Calculated properties

Q: What does GGA-PBEsol give for In$_{3}$Fe$_{2}$ [P$\bar{3}$m1] (+2% biaxial strain in the (0001) plane)?
A: The calculated band gap is 0.0 eV.